First-principles data

PBEsol run on HfRh3B in Pm-3m, (110) surface finished: specific surface energy = 2.53 J m⁻²
HSE06+D3 run on CuHg2InSe4 in I-42m, No. 121 finished: volume = 25.9 Å³ per atom
r2SCAN run on Nb6AlSn in Pm-3 finished: ΔE_f = -0.22 eV atom⁻¹
r2SCAN run on Sc3Mg2Os in P-3m1, No. 164, (0001) face finished: specific surface energy = 1.15 J m⁻²